Calculated properties

HISS predicts that Na2KH3 in Immm, orthorhombic has a computed energy gap of 4.47 eV.

DFT-r2SCAN predicts that Ir2PdIn3 in P4/mmm has a density of states within about 0.4 eV of the Fermi energy of 0.261 states/eV per atom and a Γ-point frequency of the computational cell's topmost phonon branch of 192.7 cm-1.

PET-OMat-S (machine-learned potential) predicts that CrYF6 in R-3, rhombohedral (-1.5% biaxial strain in the (0001) plane) has an E_strain of 0.647 meV per atom and an average in-plane normal stress (+ tensile, − compressive) of -0.191 GPa.

DFT-r2SCAN predicts that InLa2Ge in P4/mmm, tetragonal has a formation energy of -0.73 eV per atom.

GAM gives Al2InScN4 in R3m, rhombohedral a c33 of 434.9 GPa, a c44 of 95.78 GPa, a ν (Hill average) of 0.273, a longitudinal sound speed in the polycrystalline material of 7.874 km s⁻¹, a transverse elastic wave velocity in the polycrystal of 4.401 km s⁻¹ and a Debye temperature from elastic constants of 667.4 K.

r²SCAN+D4 predicts that CaO2 in C2/c (+3% uniaxial strain along [010]) (remark: without LO-TO splitting) has a highest Γ-point phonon frequency of 894 cm-1.

PET-OMat-S (machine-learned potential) predicts that W3NiTiHf in R3m, rhombohedral has a transverse elastic wave velocity in the polycrystal of 2.264 km s⁻¹ and a Debye temperature from elastic constants of 295.6 K.

DFT-PBEsol gives Co3Fe3TiTa2Si3 in Imm2, orthorhombic a formation energy of -0.56 eV per atom.

vdW-DF2 predicts that SnTaHfSe6 in P3m1, trigonal has a formation energy of -0.74 eV per atom.

DFT-PBEsol predicts that TiCo7 in Fm-3m (on the lattice of TiRh7) (remark: doubtful) has a lowest q = 0 optical phonon frequency ν_opt (minus sign if imaginary) of 18.81 cm-1.

r²SCAN+SOC predicts that CuLiAuPSe4 in I-4, tetragonal has an average electron effective mass of 0.14 m₀.

PET-OMAD-S (machine-learned potential) gives Mo2CSi in P6_3/mmc, hexagonal (on the lattice of Ti2CSi) (remark: without LO-TO splitting) a highest Γ-point phonon frequency of 632 cm-1.

HSE06+BSE gives SnHfO4 in Cmmm, orthorhombic a refractive index at 589 nm including excitonic effects of 2.082.

DFT-HSE06 gives Ag2Sr2AsPO8 in Amm2, orthorhombic a computed energy gap of 3.41 eV.

DFT-HSE06 predicts that CaCo2Si2N in I4/mmm has a lowest q = 0 optical phonon frequency ν_opt (minus sign if imaginary) of 153.0 cm-1.

DFT-PBEsol predicts that CaZnOTe in P63mc has a c13 of 29.52 GPa, a c33 of 77.45 GPa, a c44 of 21.43 GPa, a ν (Hill average) of 0.292, a longitudinal sound speed in the polycrystalline material of 4.277 km s⁻¹ and a transverse elastic wave velocity in the polycrystal of 2.318 km s⁻¹.

GFN1-xTB (tight binding) predicts that ordered Sn0.1Ge0.3Si0.6 in R3m, rhombohedral (+1.2% biaxial strain in the (0001) plane) has a mean atomic volume of 23.9 Å³ per atom.

DFT-PBEsol predicts that PbLi4Sb2 in R-3m, rhombohedral has a formation energy of -0.48 eV per atom.

PET-OMAD-S+D3(BJ) (machine-learned potential) predicts that Sn4Cs4BrCl11 in Pm, monoclinic has a modulus of rigidity (Hill average) of 9.94 GPa, a Young's modulus E in the Hill approximation of 25.73 GPa, a Γ-point frequency of the computational cell's topmost phonon branch of 273.3 cm-1, a ν (Hill average) of 0.294, a longitudinal sound speed in the polycrystalline material of 2.856 km s⁻¹ and a transverse elastic wave velocity in the polycrystal of 1.542 km s⁻¹.

PET-MAD-S 1.6 (machine-learned potential) gives CuPdBaSi in R3m, rhombohedral a modulus of rigidity (Hill average) of 23.96 GPa, a Young's modulus E in the Hill approximation of 63.68 GPa, a c11 of 121.9 GPa, a c12 of 52.62 GPa, a c13 of 32.24 GPa and a c33 of 92.31 GPa.

DFT-r2SCAN predicts that Ga3AlP2As2 in Pmm2 (at 1 GPa) has an a-axis lattice constant of 3.920 Å, a length of lattice vector b of 3.920 Å, a c lattice constant of 11.07 Å, a ρ_calc of 4.373 g/cm^3, a mean distance to the closest neighbouring atom of 2.386 Å and a minimum first-shell coordination distance d_min of Ga of 2.370 Å.

DFT-r2SCAN gives Au2SrBa3O4Cl2 in Cm, monoclinic a formation energy of -2.30 eV per atom.

LAK predicts that Pd (+1.6% biaxial strain in the (110) plane, other dimensions held) has a density of states within about 0.2 eV of the Fermi energy of 2.420 states/eV per atom, a Fermi-surface average of vF of 2.495 10⁵ m/s, a polarization-averaged intraband plasma energy of 6.321 eV, an orientation-averaged ρλ product of 5.461 10⁻¹⁶ Ω m², an E_strain of 7.204 meV per atom and an average in-plane normal stress (+ tensile, − compressive) of 4.113 GPa. Experimentally, unstrained Pd (Fm-3m) has a plasma energy of 6.5 eV (crystalline, Drude fit).

DFT-PBEsol gives ZnCu2GeSeSTe2 in Cm, monoclinic (remark: without LO-TO splitting) a highest Γ-point phonon frequency of 300 cm-1.